Calculated properties

compound  space group  system  method  remark  result  experiment
ZnTe (zinc telluride)  P6422  (10-10)-oriented surface, t_film = 9.9 Å  DFT-PBE  -  E_vac − E_VBM 4.83 eV  ZnTe (phase not stated): ionisation energy = 5.76 eV (photothreshold)
MgZn5O6  P-3m1  -  MACE-MPA-0 (machine-learned potential)  -  bulk modulus B 175 GPa  -
TiNbAl6  Cmmm  neutral missing Al atom (site 2 of 3), pure-element reservoirs, 48-atom supercell  DFT-PBE  -  ΔEf 2.64 eV  -
(010)-oriented Pt3Au2Ag surface  Amm2  t_film = 8.3 Å  DFT-PBEsol  doubtful  electronic density of states near the Fermi level (within about 0.2 eV) 0.689 states/eV per atom  -
(110)-oriented gamma-copper(I) chloride surface  -  t_film = 9.6 Å  DFT-PBE  -  E_vac − E_CBM 4.14 eV  -
(11-20)-oriented delafossite LaCuO2 surface  -  t_film = 7.7 Å  DFT-HSE06  -  E_vac − E_VBM 4.76 eV  -
ordered CdS0.4Se0.2Te0.4  Cm  substitutional As on the Te site (site 2 of 2), 1 of 6 replaced  DFT-HSE06  -  calculated widest gap in the density of states around EF 0.669 eV; calculated energy gap between occupied and unoccupied states 0.000 eV  -
(11-20)-oriented diyttrium carbide electride surface  R-3m  t_film = 7.1 Å  DFT-PBEsol  -  surface energy per unit area 1.37 J m-2  -
SnBeS2  Cm  sheet, 4L  HSE06@PBE  doubtful  E_vac − E_CBM 4.50 eV  -
W3S4Se2  Cm  -  PET-OMAD-S+D3(BJ) (machine-learned potential)  without LO-TO splitting  highest optical phonon frequency at Γ 426 1/cm  -
B6C3SeS2  -  Sb substituting for S in a sheet, 1 in 6  DFT-PBE  doubtful: the moment doesn't fit the electron count, so bands are partly filled on this k-mesh  total spin moment per cell 0.555 Bohr magnetons; maximum spin magnetic moment on a single atom 0.086 Bohr magnetons  -
(100)-oriented ordered Al0.5Ga0.5N surface  P-4m2  t_film = 4.7 Å  DFT-PBE  -  calculated energy band gap 1.35 eV  -
YSc4InN6  C2/m  substitutional Zr on the Sc site (site 2 of 2), 1 of 12 replaced  DFT-PBEsol  -  lattice parameter a 5.585 angstrom; b lattice parameter 9.762 angstrom; lattice parameter c 5.590 angstrom; average distance from the dopant site to its 6 nearest neighbors 2.246 angstrom; volume change per atom 0.197 %  -
(010)-oriented CdHg2Zn3Se6 surface  Cm  t_film = 6.3 Å  PBEsol+D3  -  E_vac − E_VBM 5.70 eV  -
Ni  Fm-3m  -  WC  -  net magnetization 0.65 μB per atom  saturation moment per atom = 0.616 μB (extrapolated to 0 K)
Ti2AuCu  P4mm  -  PET-OMAD-S (machine-learned potential)  -  GH 66.68 GPa; modulus of elasticity (Hill average) 172.8 GPa; C11 184.9 GPa; C12 129.6 GPa; C13 105.1 GPa; C33 222.1 GPa  -
Pt12Pd2Au  C2/m  -  DFT-PBE  -  average distance from Pd to its 12 nearest neighbors 2.813 angstrom; average distance from Au to its 12 nearest neighbors 2.817 angstrom  -
(11-20)-oriented ordered AlP0.5As0.5 surface  R3m  t_film = 7.9 Å  DFT-PBEsol  -  E_vac − E_VBM 5.57 eV  -
hexagonal Ag2O  P-3m1  (11-20) surface, 7.7 Å film  DFT (LDA)  doubtful: it includes the strain energy of another functional's geometry  surface energy per unit area 1.29 J m-2  -
La3YGe2I4  Pm  -  PET-OMAD-S+D3(BJ) (machine-learned potential)  -  volume per atom 32.6 A^3/atom  -
B11 TiAu  P4/nmm  substitutional Zr on the Ti site, 1 of 16 replaced  DFT-r2SCAN  doubtful: it includes the strain energy of another functional's geometry  energy of substitution -0.05 eV  -
MgZnSn2O6  R3  -  rigid-ion Morse (force field)  -  volume per atom 11.3 A^3/atom  -
IrO2  -  (100) film, about 11 Å thick, with S for the outermost O  DFT-PBEsol  -  mean NN distance 1.993 angstrom; thickness excluding van der Waals radii 11.83 angstrom; first-neighbor distance from a substitutional site to the film's host atoms 2.168 angstrom  -
V2CoNiSiGe  I212121  -  BLYP  doubtful: it includes the strain energy of another functional's geometry  E_mix (ref. V2CoNiSi2 and V2CoNiGe2, both P-4m2) -2.285 meV atom⁻¹  -
Mg2ZnO3  Immm  substitutional As on the O site (site 1 of 2), 16.7% As-doped  WC  doubtful: the moment doesn't fit the electron count, so bands are partly filled on this k-mesh  total spin moment per cell 0.640 Bohr magnetons; maximum spin magnetic moment on a single atom 0.398 Bohr magnetons  -
CdTe (cadmium telluride)  I-4m2  neutral missing Te atom, biaxially strained by +0.75% in the (001) plane, supercell of 32 atoms, tellurium-rich  DFT-PBEsol  -  ΔEf 2.53 eV  -
BaZrPI  R3m  (11-20) surface, 8.1 Å film  DFT-PBEsol  -  surface energy per unit area 0.58 J m-2  -
Ga2SbBi  R3m  -  DFT-PBEsol  doubtful  electronic density of states near the Fermi level (within about 0.2 eV) 0.071 states/eV per atom  -
SnSi2Ge3  Cm  neutral Si antisite on the Ge site (next to 1 Ge, 1 Si and 2 Sn), pure-element reservoirs, 36-atom supercell  DFT-PBEsol  -  ΔEf 0.08 eV  -
(10-10)-oriented ScHf5 surface  P-62m  t_film = 19.1 Å  DFT-PBEsol  -  electronic density of states near the Fermi level (within about 0.2 eV) 0.790 states/eV per atom  -
NiSb2  Pnnm  (010) surface, 15.7 Å film  DFT-PBE  doubtful: it includes the strain energy of another functional's geometry  surface energy per unit area 0.76 J m-2  -
Ta3AlC2  P63/mmc  N substituting for C, 1 in 16  DFT-PBE  -  lattice parameter a 3.100 angstrom; lattice parameter c 19.24 angstrom; average distance from the dopant site to its 6 nearest neighbors 2.220 angstrom; volume change per atom -0.134 %  -